| compound | space group | case | method | remark | result |
|---|---|---|---|---|---|
| cubic Pd3 S2 Sn2 | I2$_1$3 | Bi substituting for Sn (Bi$_\text{Sn}$), 1/8 substitution | r2SCAN meta-GGA | - | mean distance from the doped site to its 3 nearest neighbours 2.803 Å |
| orthorhombic Ag1 C4 N3 | Ima2 | Rh substituting for Ag (Rh$_\text{Ag}$), 16.7% Rh substitution | r2SCAN+rVV10 | doubtful: a label or description may not fit the structure that was computed | mean distance from the doped site to its 3 nearest neighbours 2.143 Å |
| β-SeO$_2$ | - | vanadium substituting for Se (site 2 of 2), 1/8 substitution | r2SCAN+rVV10 | - | mean distance from the doped site to its 3 nearest neighbours 1.821 Å; change in volume per atom 2.769 % |
| anticotunnite Li$_2$O | - | Pd substituting for Li (Pd$_\text{Li}$) (3-fold site), 12.5% Pd substitution | DFT (PBEsol) | - | mean distance from the doped site to its 3 nearest neighbours 2.240 Å; change in volume per atom 26.02 % |